1. Mg substituting for Ti at the (113) twin boundary in C54 TiSi2, substituting on the most compressed Ti site, one solute atom per 0.72 nm², with a the shortest axis and c the longest: DFT-r2SCAN (remark: not checked against measurements) energy of the segregated solute minus that of the solute on a substitutional site in bulk TiSi$_2$ -0.20 eV
2. bixbyite Y$_2$O$_3$, Al substitutional on Y, charge -1, spin 1/2, on the Y site with 6 O at a mean 2.28 Å, about C1 symmetry: PBEsol on HSE06 geometries total net spin on aluminum atoms 0.01 electrons, total net spin on oxygen atoms 0.40 electrons, total net spin on yttrium atoms 0.60 electrons
3. bilayer of GaSe-type Ga2SSe (S-Ga-Ga-Se from the bottom) in AbbA AbbA stacking, sites lettered from the bottom, anions in capitals: DFT (LDA) (remark: not checked against measurements) stacking energy relative to AbbA BccB 56.12 meV per unit cell, vertical distance between the nearest atomic planes of adjacent layers 3.773 Å, potential step (top vacuum minus bottom vacuum) 447.5 mV
4. a free-standing (011) film of 8 cation layers cut from polar orthorhombic (Pca21) ZrO2, polar axis c, bare: r2SCAN+rVV10 (remark: not checked against measurements; it may have no barrier to the lower form; only metastable) cation Bader charge averaged over cation layer 7 (layer 1 at the positive polar face) 2.65 e, cation Bader charge averaged over cation layer 8 (layer 1 at the positive polar face) 2.61 e
5. Pt, Au substitutional complexed with a single vacancy, in the lowest form on its migration path: RPBE (remark: a rival form or path lies close; the same calculation in PBEsol missed its lab check) lowest eigenvalue of the elastic dipole tensor (positive for lattice expansion) -6.9 eV, P$_2$, elastic dipole tensor eigenvalue with P$_1$ ≤ P$_2$ ≤ P$_3$ (positive for expansion) -6.3 eV, largest eigenvalue of the defect force-dipole tensor (positive when the defect expands the lattice) -6.1 eV
6. α-quartz GeO$_2$, F substitutional on O complexed with a missing O atom, charge 0, spin 1/2, about C1 symmetry, nucleus: O with 2 Ge at 1.73 to 1.78 Å, 1.78 Å from the atom with the most spin, the higher in isotropic coupling's size of 2 such: r2SCAN on HSE06 geometries (remark: this charge is never the stable one) e²qQ/h for ¹⁷O -6.92 MHz, atomic spin population (Voronoi partitioning) 0.077 electrons
7. silicon (111) with a full monolayer of OH, one on each top-layer atom, etch step (*Si)3Si(OH) + HF(g) + HF(g) → (*Si)3SiF + HF(g) + H2O(g) (HF replacing OH, with a second HF as the proton's relay), 1.15 nm² cell: r2SCAN+rVV10 (remark: so low a frequency is only rough) transition-state imaginary frequency ν‡ (lower limit) 153 cm^-1
8. amorphous multicomponent oxide with In, Ga and Zn cations in a mole ratio of 2:1:3, interstitial H (charge 0; as H on metal; nearest metals Zn at 1.8 Å, Zn at 1.9 Å, Zn at 2.6 Å, Ga at 2.6 Å and Zn at 3.0 Å): DFT-HSE06 (remark: not checked against measurements; a learned potential made the glass; the structure isn't a minimum in HSE06) ½[ε(q+1/q) − ε(q/q−1)], positive if this form is never stable, counting only the hydride at -1 1.92 eV
9. Ru (P6$_3$/mmc), ordered alloy with Te on 1 of 16 Ru sites, neutral Ru15Te cell of symmetry P-6m2: DFT-PBEsol average lattice constant a (per host unit cell) 2.712 Å, mean c lattice constant per host cell 4.302 Å
10. amorphous In-Ga-Zn oxide (In:Ga:Zn = 1:3:6), Ga atom (neighbours O at 1.85, 1.87 and 1.88 Å; H at 1.64 Å; nearest metal Zn at 3.07 Å; 1.64 Å from the defect) at an O vacancy holding one H (charge +1; as H on metal; the missing O was bonded to 1 Ga and 3 Zn; nearest metals Ga at 1.8 Å, Zn at 2.0 Å, Zn at 2.3 Å, Zn at 2.8 Å and Ga at 3.4 Å): r2SCAN ΔSCF (remark: not checked against measurements; a learned potential made the glass; without the cell's charged background, about 0.2 eV higher per unit of positive charge) Ga 2p BE shift vs. mean Ga BE of the defect-free film 0.23 eV
11. SiMe3Cl adsorbed on fluorinated MgO(111), with 13.1 bridging F per nm², coverage 1.09 per nm², intact: r2SCAN+rVV10 distortion energy of the surface on adsorption 0.00 eV, adsorbate preparation energy 0.00 eV, interaction energy of adsorbate and substrate frozen in their adsorbed geometries -0.29 eV, nonlocal dispersion contribution to the adsorption energy -0.24 eV
12. bare In0.5Ga0.5As(110), surface As atom (bonded to 2 Ga and In, and to O of the adsorbate; 0.6 Å below the adsorbate-free surface's top heavy atom) beside intact adsorbed O3, coverage 0.69 per nm²: r2SCAN ΔSCF on r2SCAN+rVV10 geometries (remark: its lab check passed, but had no case like this; the alloy is an ordered stand-in; its calibration, in a metal, may not carry over; at best metastable, as a reacted form is lower) As 3d5/2 core ionization energy (relative to the vacuum level of the surface with no adsorbate, calibrated using one experimental peak) 46.67 eV
13. short-circuited capacitor of tetragonal P4mm PbZr$_{0.5}$Ti$_{0.5}$O$_3$(001) with O-terminated IrO$_2$(101) electrodes, 11 cation planes thick, ending in (Zr,Ti)O2, ordered alloy, rutile IrO2 strained to fit the film, abrupt single-domain model, planes counted from the interface that the polarization points away from: r2SCAN+rVV10 (remark: not checked against measurements; the electrode is strained by up to 5.9%; an electrode reconstructed) g(E$_F$) for cation layer 1 0.045 per eV per cation, g(E$_F$) for cation layer 2 0.014 per eV per cation, g(E$_F$) for cation layer 3 0.0014 per eV per cation, g(E$_F$) for cation layer 4 0.00037 per eV per cation, g(E$_F$) for cation layer 5 4.6e-05 per eV per cation, g(E$_F$) for cation layer 6 1.7e-05 per eV per cation
14. regular Al-O bond near the interface of amorphous Al$_2$O$_3$ on monolayer WSe$_2$, 1.8 Å into the amorphous Al2O3 from interface 1, total charge 0, reaction: among the atoms of Al-O + H2, a step that breaks Al-O and H-H and forms Al-H, Al-O and O-H: HSE06+D3(BJ) (remark: one path at one site in one model; an end point may not be fully relaxed; not checked against measurements) E$_{IS}$ relative to neutral site + H$_2$(g) 0.52 eV
15. diffusion of the pair of substitutional Cl and a vacancy on Al sites along the coincidence interface of Al3Sc(111) with Ta-terminated WC-type TaN(0001), matched at 1:4 surface cells, rotated by 0°, TaN strained by -1.6% and -1.6%: DFT-PBEsol (remark: the same calculation in r2SCAN missed its lab check; an idealized interface) segregation energy relative to the same defect in bulk Al$_3$Sc (negative = favourable) 0.09 eV
16. baddeleyite-type HfO$_2$, Si substitutional on Hf complexed with a Zr substitutional on Hf, charge -1, spin 1/2, about C1 symmetry, nucleus: O with 1 Si at 1.67 Å and 2 Hf at 2.11 to 2.19 Å, 1.67 Å from the atom with the most spin: DFT-HSE06 ¹⁷O isotropic hyperfine coupling constant -63.9 MHz, ¹⁷O dipolar hyperfine coupling T (A∥ = a$_{iso}$ + 2T) -8.68 MHz, e²qQ/h for ¹⁷O -3.36 MHz, asymmetry parameter η 0.56, atomic spin population (Voronoi partitioning) 0.053 electrons, s contribution to the site's PAW-sphere spin magnetisation 0.007 electrons